First-principles data

Q: What does transition-state theory on rev-vdW-DF2 on r2SCAN+rVV10 geometries give for one Kr atom in porous organosilicate glass (SiCOH) with two methyl groups to three Si (modelled as Si27C18O45H54) (remark: not checked against measurements; the glass is a bond-switching model; uncertain by an order of magnitude or more; a real film may be far more permeable; in some cells what the saddle joins is unconfirmed, or a lower path may be missing, or the top is approximate, as no saddle converged)?
A: The base-10 logarithm of the dilute-gas permeability P in mol/(m s Pa) at 25 °C, median across 5 cells is -11.9, the base-10 logarithm of the dilute-gas permeability P in mol/(m s Pa) at 200 °C, median across 5 cells is -12.5 and the base-10 logarithm of the dilute-gas permeability P in mol/(m s Pa) at 400 °C, median across 5 cells is -12.8.

Task: estimate the transition-state theory on r2SCAN+rVV10 result for one Ne atom in amorphous ZrO2 (at one cell's bottleneck, in a ring of 4 Zr and 4 O atoms, centred 0.75 Å from the nearest atom of the undisturbed glass, closest contact Ne to O 2.28 Å) (remark: not checked against measurements; a learned potential made the glass; bonds of the glass change; uncertain by an order of magnitude or more; a real film may be far more permeable).
Answer: log10 of that cell's dilute-gas permeability in mol/(m s Pa) at 25 °C -61.8, log10 of that cell's dilute-gas permeability in mol/(m s Pa) at 200 °C -44.2 and log10 of that cell's dilute-gas permeability in mol/(m s Pa) at 400 °C -35.2

Task: estimate the transition-state theory on r2SCAN+rVV10 result for one He atom in SiO<sub>2</sub> in non-crystalline form (remark: not checked against measurements; a learned potential made the glass; uncertain by an order of magnitude or more).
Answer: base-10 logarithm of the dilute-gas permeability P in mol/(m s Pa) at 25 °C, median across 5 cells -16.6

Q: What does transition-state theory on r2SCAN+rVV10 give for one H2O molecule in HfAl<sub>2</sub>O<sub>5</sub> in non-crystalline form (remark: not checked against measurements; a learned potential made the glass; for the intact gas, which may also react with the glass; may be too low, as a cell with no path isn't counted; uncertain by an order of magnitude or more; a real film may be far more permeable; in some cells the gas reacts beyond the saddle)?
A: The base-10 logarithm of the dilute-gas permeability P in mol/(m s Pa) at 200 °C, median across 2 cells is -34.5 and the base-10 logarithm of the dilute-gas permeability P in mol/(m s Pa) at 400 °C, median across 2 cells is -29.1.

Q: What does transition-state theory on r2SCAN+rVV10 give for one HCl molecule in amorphous Si<sub>36</sub>N<sub>22</sub>C<sub>28</sub>H<sub>54</sub> (SiCN:H, [H] = 39 at.%) (in the limiting constriction of one cell, whose centre lies 1.8 Å from the nearest atom of the undistorted network, shortest contact 1.83 Å for H···H) (remark: not checked against measurements; the glass is a bond-switching model; may hold only below about 10^4 Pa; for the intact gas, which may also react with the glass; what the saddle joins is unconfirmed; the top is approximate, as no saddle converged; uncertain by an order of magnitude or more; a real film may be far more permeable)?
A: The log10 of that cell's dilute-gas permeability in mol/(m s Pa) at 25 °C is -16.5.

Q: What does transition-state theory on r2SCAN+rVV10 give for one CO molecule in borophosphosilicate glass with three B and two P to 14 Si (modelled as Si28B6P4O75) (at one cell's bottleneck, in a ring of 7 Si, 1 B, 2 P and 10 O atoms, centred 2.2 Å from the nearest atom of the undisturbed glass, closest contact C to O 2.55 Å) (remark: not checked against measurements; the glass is a bond-switching model; uncertain by an order of magnitude or more; a real film may be far more permeable)?
A: The log10 of that cell's dilute-gas permeability in mol/(m s Pa) at 25 °C is -38.2, the log10 of that cell's dilute-gas permeability in mol/(m s Pa) at 200 °C is -29.8, the log10 of that cell's dilute-gas permeability in mol/(m s Pa) at 400 °C is -25.4 and the log10 of that cell's dilute-gas permeability in mol/(m s Pa) at 900 °C is -21.0.

Task: estimate the transition-state theory on r2SCAN+rVV10 result for one Cl2 molecule in phosphosilicate glass with one P to eight Si (modelled as Si32P4O74) (at one cell's bottleneck, in a ring of 8 Si, 1 P and 9 O atoms, centred 2.17 Å from the nearest atom of the undisturbed glass, closest contact Cl to O 2.72 Å) (remark: not checked against measurements; the glass is a bond-switching model; uncertain by an order of magnitude or more; a real film may be far more permeable).
Answer: log10 of that cell's dilute-gas permeability in mol/(m s Pa) at 25 °C -36.2, log10 of that cell's dilute-gas permeability in mol/(m s Pa) at 200 °C -28.8, log10 of that cell's dilute-gas permeability in mol/(m s Pa) at 400 °C -24.9 and log10 of that cell's dilute-gas permeability in mol/(m s Pa) at 900 °C -20.9

Q: What does transition-state theory on rev-vdW-DF2 on r2SCAN+rVV10 geometries give for one NH3 molecule in Si<sub>32</sub>C<sub>16</sub>O<sub>48</sub>H<sub>32</sub> supercell representing OSG (SiCOH) with one CH<sub>2</sub> bridge per three oxygen bridges (remark: not checked against measurements; the glass is a bond-switching model; uncertain by an order of magnitude or more; a real film may be far more permeable; in some cells a lower path may be missing, or the top is approximate, as no saddle converged, or what the saddle joins is unconfirmed)?
A: The base-10 logarithm of the dilute-gas permeability P in mol/(m s Pa) at 200 °C, median across 5 cells is -20.6 and the base-10 logarithm of the dilute-gas permeability P in mol/(m s Pa) at 400 °C, median across 5 cells is -18.8.

Q: What does transition-state theory on r2SCAN on r2SCAN+rVV10 geometries give for one Ne atom in non-crystalline sp² BN (remark: not checked against measurements; the glass is a bond-switching model; uncertain by an order of magnitude or more; a real film may be far more permeable)?
A: The base-10 logarithm of the dilute-gas permeability P in mol/(m s Pa) at 25 °C, median across 5 cells is -43.4, the base-10 logarithm of the dilute-gas permeability P in mol/(m s Pa) at 200 °C, median across 5 cells is -32.5 and the base-10 logarithm of the dilute-gas permeability P in mol/(m s Pa) at 400 °C, median across 5 cells is -27.0.

Task: estimate the transition-state theory on r2SCAN+rVV10 result for one H2O molecule in amorphous SiO<sub>2</sub> network averaging 1/6 OH group per Si atom (model stoichiometry Si<sub>36</sub>O<sub>75</sub>H<sub>6</sub>) (remark: not checked against measurements; the glass is a bond-switching model; may hold only below about 10^1 Pa; uncertain by an order of magnitude or more; a real film may be far more permeable; in some cells a lower path may be missing).
Answer: base-10 logarithm of the dilute-gas permeability P in mol/(m s Pa) at 25 °C, median across 5 cells -18.7

Q: What does transition-state theory on r2SCAN+rVV10 give for one NO molecule in a-C:H network whose H atomic fraction is 36% (represented by C<sub>96</sub>H<sub>54</sub>) (remark: not checked against measurements; the glass is a bond-switching model; the search can miss sites where the gas takes an electron or reacts; may hold only below about 10^5 Pa; uncertain by an order of magnitude or more; a real film may be far more permeable; in some cells a lower path may be missing, or the barrier is only a lower bound for its path, or the gas reacts beyond the saddle)?
A: The base-10 logarithm of the dilute-gas permeability P in mol/(m s Pa) at 25 °C, median across 5 cells is -36.9.

Q: What does transition-state theory on r2SCAN+rVV10 give for one triplet O2 molecule in Si<sub>2</sub>N<sub>2</sub>O in non-crystalline form (remark: not checked against measurements; a learned potential made the glass; the search can miss sites where the gas takes an electron or reacts; for the intact gas, which may also react with the glass; uncertain by an order of magnitude or more; a real film may be far more permeable; in some cells the gas is partly an ion, which semilocal DFT favours, or the gas reacts beyond the saddle, or another electronic state may be lower, or some of the gas's spin passes to the glass)?
A: The base-10 logarithm of the dilute-gas permeability P in mol/(m s Pa) at 25 °C, median across 5 cells is -74.0, the base-10 logarithm of the dilute-gas permeability P in mol/(m s Pa) at 200 °C, median across 5 cells is -52.5, the base-10 logarithm of the dilute-gas permeability P in mol/(m s Pa) at 400 °C, median across 5 cells is -41.6 and the base-10 logarithm of the dilute-gas permeability P in mol/(m s Pa) at 900 °C, median across 5 cells is -30.4.

Task: estimate the transition-state theory on rev-vdW-DF2 on r2SCAN+rVV10 geometries result for one CH4 molecule in amorphous SiBCN with 8% H (modelled as Si28B24N54C8H10) (remark: not checked against measurements; the glass is a bond-switching model; may hold only below about 10^5 Pa; for the intact gas, which may also react with the glass; uncertain by an order of magnitude or more; a real film may be far more permeable).
Answer: base-10 logarithm of the dilute-gas permeability P in mol/(m s Pa) at 25 °C, median across 5 cells -53.0

Task: estimate the transition-state theory on r2SCAN on r2SCAN+rVV10 geometries result for one He atom in Zr<sub>2</sub>Al<sub>2</sub>O<sub>7</sub> in non-crystalline form (remark: not checked against measurements; a learned potential made the glass; uncertain by an order of magnitude or more; a real film may be far more permeable).
Answer: base-10 logarithm of the dilute-gas permeability P in mol/(m s Pa) at 25 °C, median across 5 cells -48.7, base-10 logarithm of the dilute-gas permeability P in mol/(m s Pa) at 200 °C, median across 5 cells -35.7 and base-10 logarithm of the dilute-gas permeability P in mol/(m s Pa) at 400 °C, median across 5 cells -29.2

Q: What does transition-state theory on r2SCAN+rVV10 give for one NH3 molecule in hydrogenated amorphous silicon nitride (SiN:H) with 20% H (modelled as Si44N62H26) (at one cell's bottleneck, in a ring of 6 Si and 6 N atoms, centred 2.03 Å from the nearest atom of the undisturbed glass, closest contact H to N 1.49 Å) (remark: not checked against measurements; the glass is a bond-switching model; may hold only below about 10^0 Pa; for the intact gas, which may also react with the glass; a lower path may be missing; uncertain by an order of magnitude or more; a real film may be far more permeable)?
A: The log10 of that cell's dilute-gas permeability in mol/(m s Pa) at 25 °C is -47.9.

Task: estimate the transition-state theory on r2SCAN+rVV10 result for one H2O molecule in amorphous Si<sub>46</sub>N<sub>32</sub>C<sub>26</sub>H<sub>28</sub> (SiCN:H, [H] = 21 at.%) (at the bottleneck of one cell, ring of 9 Si, 4 C and 5 N atoms, centered 1.42 Å from the nearest atom of the unperturbed glass, shortest contact H–H 1.71 Å) (remark: not checked against measurements; the glass is a bond-switching model; may hold only below about 10^1 Pa; for the intact gas, which may also react with the glass; uncertain by an order of magnitude or more; a real film may be far more permeable).
Answer: log10 of that cell's dilute-gas permeability in mol/(m s Pa) at 25 °C -38.6

Q: What does transition-state theory on rev-vdW-DF2 on r2SCAN+rVV10 geometries give for one Kr atom in HfO<sub>2</sub> in non-crystalline form (remark: not checked against measurements; a learned potential made the glass; uncertain by an order of magnitude or more; a real film may be far more permeable; in some cells the gas only turns or shifts at the saddle, or the barrier is only a lower bound for its path, or a lower path may be missing, or one of the path's saddles is unconfirmed, so the barrier may be too low)?
A: The base-10 logarithm of the dilute-gas permeability P in mol/(m s Pa) at 25 °C, median across 5 cells is -123.0, the base-10 logarithm of the dilute-gas permeability P in mol/(m s Pa) at 200 °C, median across 5 cells is -82.8 and the base-10 logarithm of the dilute-gas permeability P in mol/(m s Pa) at 400 °C, median across 5 cells is -62.5.

Q: What does transition-state theory on rev-vdW-DF2 on r2SCAN+rVV10 geometries give for one H2O molecule in Ta<sub>2</sub>O<sub>5</sub> in non-crystalline form (remark: not checked against measurements; a learned potential made the glass; for the intact gas, which may also react with the glass; uncertain by an order of magnitude or more; a real film may be far more permeable; in some cells a lower path may be missing, or the top is approximate, as no saddle converged, or the gas reacts beyond the saddle, or one of the path's saddles is unconfirmed, so the barrier may be too low)?
A: The base-10 logarithm of the dilute-gas permeability P in mol/(m s Pa) at 200 °C, median across 5 cells is -28.9 and the base-10 logarithm of the dilute-gas permeability P in mol/(m s Pa) at 400 °C, median across 5 cells is -24.9.

Task: estimate the transition-state theory on r2SCAN+rVV10 result for one NH3 molecule in a-Si:H with 10 at.% H (H<sub>12</sub>Si<sub>108</sub> model) (in the limiting constriction of one cell, whose centre lies 1.72 Å from the nearest atom of the undistorted network, shortest contact 1.70 Å for H···H) (remark: not checked against measurements; a learned potential made the glass; for the intact gas, which may also react with the glass; what the saddle joins is unconfirmed; a lower path may be missing; the top is approximate, as no saddle converged; uncertain by an order of magnitude or more; a real film may be far more permeable).
Answer: log10 of that cell's dilute-gas permeability in mol/(m s Pa) at 200 °C -32.8 and log10 of that cell's dilute-gas permeability in mol/(m s Pa) at 400 °C -27.6

Task: estimate the transition-state theory on r2SCAN+rVV10 result for one HCl molecule in carbon-doped oxide (SiCOH) with one CH3 per Si (amorphous Si<sub>22</sub>C<sub>22</sub>O<sub>33</sub>H<sub>66</sub> model) (one amorphous cell, at the diffusion path's bottleneck, nearest atom 1.44 Å from its center in the gas-free matrix, minimum penetrant–matrix distance H–O 1.96 Å) (remark: not checked against measurements; the glass is a bond-switching model; a lower path may be missing; the top is approximate, as no saddle converged; uncertain by an order of magnitude or more; a real film may be far more permeable).
Answer: log10 of that cell's dilute-gas permeability in mol/(m s Pa) at 200 °C -15.8 and log10 of that cell's dilute-gas permeability in mol/(m s Pa) at 400 °C -15.5

Q: What does transition-state theory on r2SCAN+rVV10 give for one CO molecule in amorphous SiOCN containing 11 atomic percent hydrogen (modeled as Si<sub>40</sub>O<sub>40</sub>N<sub>18</sub>C<sub>10</sub>H<sub>14</sub>) (remark: not checked against measurements; the glass is a bond-switching model; for the intact gas, which may also react with the glass; uncertain by an order of magnitude or more; a real film may be far more permeable; in some cells the barrier is only a lower bound for its path)?
A: The base-10 logarithm of the dilute-gas permeability P in mol/(m s Pa) at 25 °C, median across 5 cells is -27.3, the base-10 logarithm of the dilute-gas permeability P in mol/(m s Pa) at 200 °C, median across 5 cells is -22.8 and the base-10 logarithm of the dilute-gas permeability P in mol/(m s Pa) at 400 °C, median across 5 cells is -20.4.

Task: estimate the transition-state theory on rev-vdW-DF2 on r2SCAN+rVV10 geometries result for one H2 molecule in TiO<sub>2</sub> in non-crystalline form (remark: not checked against measurements; a learned potential made the glass; for the intact gas, which may also react with the glass; uncertain by an order of magnitude or more; a real film may be far more permeable; in some cells a lower path may be missing).
Answer: base-10 logarithm of the dilute-gas permeability P in mol/(m s Pa) at 25 °C, median across 5 cells -40.9, base-10 logarithm of the dilute-gas permeability P in mol/(m s Pa) at 200 °C, median across 5 cells -30.9 and base-10 logarithm of the dilute-gas permeability P in mol/(m s Pa) at 400 °C, median across 5 cells -25.8

Task: estimate the transition-state theory on r2SCAN on r2SCAN+rVV10 geometries result for one HF molecule in carbon-doped oxide (SiCOH) with one CH3 for every three Si (amorphous Si<sub>30</sub>C<sub>10</sub>O<sub>55</sub>H<sub>30</sub> model) (remark: not checked against measurements; the glass is a bond-switching model; may hold only below about 10^3 Pa; uncertain by an order of magnitude or more; a real film may be far more permeable; in some cells a lower path may be missing, or the gas only turns or shifts at the saddle).
Answer: base-10 logarithm of the dilute-gas permeability P in mol/(m s Pa) at 25 °C, median across 5 cells -12.7

Q: What does transition-state theory on r2SCAN+rVV10 give for one Ar atom in Al<sub>2</sub>SiO<sub>5</sub> in non-crystalline form (remark: not checked against measurements; a learned potential made the glass; uncertain by an order of magnitude or more; a real film may be far more permeable)?
A: The base-10 logarithm of the dilute-gas permeability P in mol/(m s Pa) at 25 °C, median across 5 cells is -64.2, the base-10 logarithm of the dilute-gas permeability P in mol/(m s Pa) at 200 °C, median across 5 cells is -45.8, the base-10 logarithm of the dilute-gas permeability P in mol/(m s Pa) at 400 °C, median across 5 cells is -36.5 and the base-10 logarithm of the dilute-gas permeability P in mol/(m s Pa) at 900 °C, median across 5 cells is -27.0.

Q: What does transition-state theory on r2SCAN+rVV10 give for one He atom in a-SiOC (9 at.% C, H-free, Si<sub>42</sub>C<sub>10</sub>O<sub>64</sub> supercell) (at one supercell's bottleneck, ringed by 9 Si and 9 O atoms and centred 2.43 Å from the nearest atom of the empty host, with a closest He–O contact of 2.46 Å) (remark: not checked against measurements; the glass is a bond-switching model; uncertain by an order of magnitude or more; a real film may be far more permeable)?
A: The log10 of that cell's dilute-gas permeability in mol/(m s Pa) at 25 °C is -14.3, the log10 of that cell's dilute-gas permeability in mol/(m s Pa) at 200 °C is -13.8, the log10 of that cell's dilute-gas permeability in mol/(m s Pa) at 400 °C is -13.5 and the log10 of that cell's dilute-gas permeability in mol/(m s Pa) at 900 °C is -13.2.

Q: What does transition-state theory on r2SCAN on r2SCAN+rVV10 geometries give for one Ar atom in Al<sub>2</sub>O<sub>3</sub> in non-crystalline form (remark: not checked against measurements; a learned potential made the glass; uncertain by an order of magnitude or more; a real film may be far more permeable; in some cells the gas only turns or shifts at the saddle, or a lower path may be missing)?
A: The base-10 logarithm of the dilute-gas permeability P in mol/(m s Pa) at 25 °C, median across 5 cells is -103.1, the base-10 logarithm of the dilute-gas permeability P in mol/(m s Pa) at 200 °C, median across 5 cells is -70.3 and the base-10 logarithm of the dilute-gas permeability P in mol/(m s Pa) at 400 °C, median across 5 cells is -53.7.

Task: estimate the transition-state theory on r2SCAN+rVV10 result for one NH3 molecule in Si<sub>4</sub>O<sub>5</sub>N<sub>2</sub> in non-crystalline form (at the bottleneck of one simulation cell, within a ring of 7 Si, 3 N and 4 O, centered 2.03 Å from the nearest atom of the unperturbed glass, shortest contact H···O 1.94 Å) (remark: not checked against measurements; a learned potential made the glass; may hold only below about 10^-3 Pa; a lower path may be missing; uncertain by an order of magnitude or more; a real film may be far more permeable).
Answer: log10 of that cell's dilute-gas permeability in mol/(m s Pa) at 25 °C -42.6

Task: estimate the transition-state theory on r2SCAN on r2SCAN+rVV10 geometries result for one Ne atom in fluorine-doped silicate glass (SiOF) with 7 at% F (Si<sub>36</sub>F<sub>8</sub>O<sub>68</sub> supercell) (remark: not checked against measurements; the glass is a bond-switching model; uncertain by an order of magnitude or more; a real film may be far more permeable; in some cells the top is approximate, as no saddle converged).
Answer: base-10 logarithm of the dilute-gas permeability P in mol/(m s Pa) at 25 °C, median across 5 cells -18.4, base-10 logarithm of the dilute-gas permeability P in mol/(m s Pa) at 200 °C, median across 5 cells -16.6, base-10 logarithm of the dilute-gas permeability P in mol/(m s Pa) at 400 °C, median across 5 cells -15.7 and base-10 logarithm of the dilute-gas permeability P in mol/(m s Pa) at 900 °C, median across 5 cells -14.7

Q: What does transition-state theory on r2SCAN+rVV10 give for one Kr atom in amorphous SiC:H with a hydrogen content of 42 at.% (simulation cell Si<sub>40</sub>C<sub>44</sub>H<sub>60</sub>) (one amorphous cell, at the diffusion path's bottleneck, nearest atom 1.64 Å from its center in the gas-free matrix, minimum penetrant–matrix distance Kr–H 2.08 Å) (remark: not checked against measurements; the glass is a bond-switching model; uncertain by an order of magnitude or more; a real film may be far more permeable)?
A: The log10 of that cell's dilute-gas permeability in mol/(m s Pa) at 25 °C is -47.6, the log10 of that cell's dilute-gas permeability in mol/(m s Pa) at 200 °C is -35.3 and the log10 of that cell's dilute-gas permeability in mol/(m s Pa) at 400 °C is -29.1.